{"formula": "SrLaCrS4", "sg": "I4mm", "xc": "r²SCAN+rVV10", "formation energy from the elements [eV atom⁻¹]": -1.93}
{"formula": "RhTe2", "sg": "Pnnm, no. 58", "xc": "r2SCAN", "formation energy from the elements [eV atom⁻¹]": -0.42}
{"formula": "BH4Na2", "sg": "P3m1, no. 156", "xc": "r2SCAN", "formation energy from the elements [eV atom⁻¹]": -0.26}
{"formula": "Cu3PRb", "sg": "P4/nmm, no. 129", "xc": "r²SCAN+rVV10", "formation energy from the elements [eV atom⁻¹]": -0.15}
{"formula": "Au2LiY", "sg": "Fm-3m, no. 225", "xc": "r2SCAN", "formation energy from the elements [eV atom⁻¹]": -0.74}
{"formula": "Ni2PtZr", "sg": "Cmcm, no. 63", "xc": "r2SCAN", "formation energy from the elements [eV atom⁻¹]": -0.71}
{"formula": "CaZnNF", "sg": "P4/nmm", "xc": "r2SCAN", "formation energy from the elements [eV atom⁻¹]": -1.76}
{"formula": "B3BeKN4", "sg": "Pmma, no. 51", "xc": "r2SCAN", "formation energy from the elements [eV atom⁻¹]": -1.24}